{"compound": "Ag4Cu", "space_group": "I4/mmm", "system": "neutral Cu-on-Ag antisite (next to 8 Ag and 4 Cu), 25-atom cell", "method": "r²SCAN+SOC", "density of states within about 0.4 eV of the Fermi level [states/eV per atom]": 0.255}
{"compound": "AsSc₂Te", "space_group": "R3̄m", "system": "substitutional selenium on the tellurium site (Se_Te), sublattice concentration 1/7", "method": "MS-PBEl", "density of states within about 0.4 eV of the Fermi level [states/eV per atom]": 0.425}
{"compound": "WCr4", "space_group": "I4/m", "method": "HSEsol", "density of states within about 0.4 eV of the Fermi level [states/eV per atom]": 0.437}
{"compound": "Al₆NiRh₃", "space_group": "P3m1", "system": "neutral nickel-on-rhodium antisite defect (Ni_Rh) (site 2 of 3), 30-atom simulation cell", "method": "DFT-HSE06", "density of states within about 0.4 eV of the Fermi level [states/eV per atom]": 0.367}